First-principles data

Task: estimate the HSE06 on r2SCAN geometries result for an O atom (bonded to 2 In and 1 Ga; 2.83 Å from the defect) at interstitial H (charge -1; as a hydroxyl; nearest metals Zn at 2.4 Å, Ga at 2.5 Å, Ga at 2.5 Å, Ga at 2.6 Å and Zn at 3.3 Å) in amorphous mixed oxide of indium, gallium and zinc in the atomic proportions 2:1:3 (remark: such values missed their lab check; a learned potential made the glass; metals trap two of the electrons, and in HSE06 such forms are almost never as stable as charge +1; includes a lasting rearrangement of the glass; the sign means little, as η is near 1).
Answer: ¹⁷O C_Q -5.29 MHz

Q: What does harmonic transition-state theory on optB88-vdW//rev-vdW-DF2 give for the reaction Hf(cyclo[CCHCHCHCH])(NH)Cl* → Hf(cyclo[CCHCHCHCH])(NH)* + Cl* on Hf/N-terminated HfN(100) (remark: the same calculation in rev-vdW-DF2 missed its lab check on barriers)?
A: The log10 k_fwd (s⁻¹) at 200 °C is 3.1, the log10 k_fwd (s⁻¹) at 300 °C is 4.8, the log10 k_fwd (s⁻¹) at 400 °C is 6.1 and the common logarithm of the rate constant of the back reaction in s⁻¹ per site, at 300 °C and unit coverages is 8.4.

Q: What does DD-PBE0 on HSE06 geometries give for Pt substituting for Ga (Pt_Ga) in zinc-blende gallium monoarsenide (F-43m, cubic) (charge +1, spin 1, about Cs symmetry, nucleus: As with 4 Ga at 2.45 to 2.46 Å, 6.16 Å from the atom with the most spin, mean of 2 alike) (remark: the ground state is unsure; sensitive to the k-mesh; the isotropic part lacks core polarization)?
A: The ⁷⁵As isotropic hfcc is 20.4 MHz and the axial component T of the As-75 hyperfine tensor (A∥ = a_iso + 2T) is 4.70 MHz.

Q: What does transition-state theory on r2SCAN+rVV10 give for the ligand transfer O* + COCl2 → O-COCl* + Cl*, which hands Cl to a top Zr atom (originally bonded to 6 O) on bare m-ZrO2(-111) surface (1.33 nm² surface cell) (remark: not checked against measurements; a lower path may exist)?
A: The log10 of the rate constant (s⁻¹) from the adsorbed state at 150 °C is 10.3, the log10 of the rate constant (s⁻¹) from the adsorbed state at 250 °C is 10.7 and the log10 of the rate constant (s⁻¹) from the adsorbed state at 350 °C is 11.0.

Task: estimate the PBE0-D3(BJ)/SMD//B3LYP-D4 result for Ge-H bond breaking of GeH2(SiH3)-H, modeling SiGe, by water with the help of H3PO4 in aqueous medium (1 M etchant, +3 explicit H2O, direct reaction, no adduct formed) (remark: this method missed its lab check; ωB97M-V's barriers for Ge and SiGe are far above those from measured etch rates).
Answer: ΔG‡ at 25 °C (maximum rise in G from the reactants or any prior minimum) 148.6 kJ mol⁻¹ and log₁₀(k_TST/s⁻¹) per bond (25 °C, [etchant] = 1 M) -13.2

Q: What does r2SCAN molecular dynamics give for a recoiling P atom in InP (F-43m) (bonded to 4 In, 144-atom cell at 0 K, kicked about 3° off [100], 52° from pointing at a bonded neighbour, on a line that passes 1.9 Å from the In atom 4.5 Å ahead) (remark: not checked against measurements)?
A: The displacement threshold energy Ed for creating a stable defect of any kind is 10.4 eV and the displacement threshold Td for generating any Frenkel pair is 10.4 eV.

Q: What does LAK ΔSCF on r2SCAN geometries give for a Zr atom (bonded to 5 O at 2.01 to 2.19 Å; 2.1 Å from the defect's centre; 3.0 Å into the orthorhombic Hf0.5Zr0.5O2 from the electrode's outer plane that the polarization points away from) at an O vacancy (4.0 Å into the orthorhombic Hf0.5Zr0.5O2 from the electrode's outer plane that the polarization points away from) in a stack of orthorhombic Hf0.5Zr0.5O2 thin film between (111)-oriented TiN electrodes, with 5.6 additional oxygen atoms per square nanometer (remark: atoms' shifts narrowly missed their lab check; one small model of the interface; the oxide has a head-to-head domain wall; a final state screened by an electron from the metal, up to 1 eV under the poorly screened one; the oxide's binding energies are probably too high)?
A: The Zr 3d core-level shift relative to the free ZrF4 molecule (solid BE from EF, molecular BE from E_vac) is -9.54 eV.

Task: estimate the optB88-vdW//rev-vdW-DF2 result for CH2C(CH2)NH2(ads) → CH2C(CH2)NH(ads) + H(ads) on Al/Cu-terminated η2-CuAl(001) in the b < c < a axis setting (remark: the same calculation in rev-vdW-DF2 missed its lab check).
Answer: activation barrier relative to the adsorbed reactant 1.11 eV

Q: What does HSE06 band edges on the r2SCAN+rVV10 line-up give for (001)-oriented polar orthorhombic Hf0.5Zr0.5O2 (space group Pca2_1) between short-circuited (110)-oriented molybdenum electrodes (8-cation-layer film, cation-ordered, strained bcc Mo electrodes matching the film, abrupt single domain, cubic fluorite taken as zero polarization, Ti in place of Mo in the top electrode's first plane, the top interface at the head of P) (remark: this method missed its lab check; a band edge is near the Fermi level in r2SCAN+rVV10, so carriers may spill into the film; electrons in the film probably pin an interface's barrier)?
A: The Φn (P pointing away from the interface) is 1.88 eV, the electron barrier Φe at the interface with positive bound polarization charge is 0.73 eV, the Schottky barrier for holes ΦBp (P away from the contact) is 3.87 eV and the hole SBH at the interface on the head side of the polarization vector is 5.01 eV.

Q: What does transition-state theory on RPBE with r2SCAN+rVV10's prefactor give for an isolated W adatom at the A step of stepped Ir(111) (square microfacet) (remark: the same calculation in r2SCAN+rVV10 missed its lab check on barriers)?
A: The terrace site-to-site jump frequency per path at 25 °C is 59 s⁻¹, the terrace site-to-site jump frequency per path at 100 °C is 8400 s⁻¹, the terrace site-to-site jump frequency per path at 250 °C is 2.4e+06 s⁻¹ and the terrace site-to-site jump frequency per path at 400 °C is 5.5e+07 s⁻¹.

Q: What does PBE0-D3(BJ)//ωB97X-D3(BJ) give for the gas-phase dissociative ionization e⁻ + Cu(nacnac)(CNMe) → Cu(CNMe) + nacnac⁺ (rearranged) + 2 e⁻ (CNMe: methyl isocyanide, nacnac: N,N'-dimethyl-2,4-pentanediiminato) (remark: not checked against measurements)?
A: The thermochemical threshold Eth(0 K) is 8.53 eV.

Task: estimate the rev-vdW-DF2 result for a single magnesium adatom on a bare ZrN(100) surface (remark: the same calculation in r2SCAN+rVV10 missed its lab check on metal adatoms; the program warned about an electronic state).
Answer: adatom adsorption energy, E_ads = E(slab+atom) − E(slab) − E(atom) -0.915 eV

Task: estimate the r2SCAN+rVV10 result for the band of the O-H stretch of weakly hydrogen-bonded OH bonded to Si (the higher in wavenumber of 2 such; one mode per cell) at the reacting site after the step Zn-O-H* + HfCl4 → Zn-O-HfCl3* + HCl (earlier: ZnMe2 binds at O-H and loses Me as CH4, then H2O replaces the grafted group's Me with OH, releasing CH4) on α-cristobalite SiO2(101) with 4.9 single silanols per nm² (1.6 nm² cell) (remark: the product may have lower forms).
Answer: avg. bond length (stretching bonds) 0.963 Å, Cartesian interatomic force constant along the bond 49.5 eV/Å² and H-bond contact distance between H and O 2.50 Å

Task: estimate the HSE06 ΔSCF on r2SCAN+rVV10 geometries result for a C atom (bonded to H and 2 C; C-C 1.38 to 1.39 Å; one of 2 alike) of intact adsorbed pyridine on bare GaN(10-10) surface (θ = 1.01 nm⁻²) (remark: not checked against measurements; less sure, as electrons probably drifted into a level that the hole pulls down).
Answer: core-level C 1s binding-energy shift (relative to C bonded to H and 2 C in gaseous pyridine, the lower in binding energy of 2 such) 0.34 eV

Q: What does HSE06 (relaxed in HSE06) give for fluorine incorporated in place of oxygen in an amorphous In-Ga-O network (In-to-Ga ratio of 2 to 1) (at an O site with original Ga–O bonds of 1.87 and 1.89 Å and In–O bonds of 2.41 and 2.47 Å) (remark: a learned potential made the glass; not checked against measurements; one site in one model; one of its charges may have a lower form; includes a lasting rearrangement of the glass)?
A: The (+1/-1) transition level below the conduction band is -0.51 eV.

Q: What does RPBE on rescaled r2SCAN geometries give for a free-standing (001) nanofilm (thickness 0.57 nm) of tantalum monophosphide (I41md, tetragonal) (asymmetric slab of 4 atomic layers, ordered Cl adlayer (9 atoms/nm²) on the Ta-terminated top surface)?
A: The density of states at the Fermi energy per conductor atom is 0.611 states/(eV atom).

Q: What does B3LYP-D4/C-PCM give for the second transition state in the aqueous cleavage of the Si-N bond of Si(NH2)(OH)2-NHSiH3 (a cluster model of silicon nitride) by H2PO4⁻ (3 further explicit waters, etchant at 1 mol/L, associative path; at this point: H transfer)?
A: The silicon–nitrogen separation along the bond to the leaving group is 1.879 Å and the absolute value of the imaginary frequency is 950 cm⁻¹.

Task: estimate the r2SCAN+rVV10 result for rutile-structured TiO2 with P-for-Ti substitutions and Ti vacancies (4 and 1, respectively, per 16 f.u.) (lowest-energy configuration found, zero stress, space group P1) (remark: not checked against measurements; the rutile cell can't hold a distortion that may lower it).
Answer: fraction of O character at the top of the valence band 0.97, Ti contribution to the conduction band minimum 0.94 and O contribution to the conduction band minimum 0.06

Task: estimate the r2SCAN ΔSCF result for an O atom (neighbours Zn at 1.95 Å (which has 5 O), Zn at 1.99 Å (4 O), Zn at 2.02 Å (4 O), In at 2.08 Å (4 O); 2.54 Å from the defect) at interstitial H (charge -1; as H on metal; nearest metals Zn at 1.7 Å, In at 1.9 Å, In at 2.8 Å, Zn at 2.8 Å and Zn at 2.9 Å) in amorphous In-Zn-O with In:Zn = 1:5 (remark: not checked against measurements; a learned potential made the glass; usually not the lowest form at this charge; without the cell's charged background, about 0.2 eV higher per unit of positive charge).
Answer: EB(O 1s) − ⟨EB(O 1s, defect-free film)⟩ -0.32 eV

Task: estimate the DFT-PBEsol result for fluorine atoms randomly occupying silicon lattice sites in nickel disilicide (Fm-3m, cubic) (defect-to-lattice-site ratio 5.8:100, corresponding to 9% of the silicon positions) (remark: many defects may have changed form on relaxing; not fully relaxed).
Answer: Fermi-level DOS per atom 0.25 states/(eV atom)

Task: estimate the PBEsol on HSE06 geometries result for Sr on Hf's site next to a vacancy of O in HfO2 (Pca21) (charge +1, spin 1/2, on the O site with 3 Hf at a mean 2.10 Å, about C1 symmetry) (remark: this charge is never the stable one; the electron may be partly the host's own).
Answer: spin population summed over all Hf atoms -0.02 electrons, spin population summed over all O atoms 1.01 electrons and spin population summed over all Sr atoms 0.01 electrons

Task: estimate the DFT-r2SCAN result for interstitial Ga diffusion in rhombohedral lanthanum aluminium oxide (path: the lowest for long-range travel, charge +1) (remark: rough, as the host's stress is far from linear; a rival form or path lies close; not checked against measurements).
Answer: migration volume (positive if pressure raises the barrier) 5.0 Å³, strain derivative of the migration barrier for biaxial strain in the (001) plane (tensile positive) -187 meV/%, min. dE_m/dε over orientations (uniaxial stress ∥ [100], tensile ε > 0) -121 meV/% and upper limit over orientations of the slope of hopping barrier versus tensile strain, uniaxial loading along [100] 82 meV/%

Task: estimate the DFT-r2SCAN result for Sc substituting for Sn (Sc_Sn) in rutile tin(IV) oxide (total magnetic moment 2 μB for q = +1 and 1 μB for q = 0) (remark: a lower electronic state was found; one charge would lose its carrier to a band; depends on the cell's size; such values missed their lab check).
Answer: Franck–Condon shift dFC in charge state +1, from the geometry of charge state 0 0.31 eV, HR factor, q = +1, starting at the q = 0 geometry 4.6, effective mode energy in charge state +1, one-dimensional +1/0 configuration coordinate 28 meV, Franck–Condon shift dFC in charge state 0, from the geometry of charge state +1 0.31 eV, HR factor, q = 0, starting at the q = +1 geometry 4.6 and effective mode energy in charge state 0, one-dimensional +1/0 configuration coordinate 28 meV

Task: estimate the DD-r2SCAN result for the H–Al complex (H_i–Al_Zn) in sphalerite (zinc monosulfide) (lowest-energy structure taken separately for each charge) (remark: not checked against measurements).
Answer: lowest principal value of the force dipole tensor at defect charge q = 0 (positive when it dilates the crystal) -1.8 eV, median of the three elastic dipole tensor eigenvalues for the defect with charge 0 (positive when the crystal tends to expand) 1.8 eV and maximum eigenvalue of the elastic dipole tensor Pij for q = 0 (positive = expansive) 1.8 eV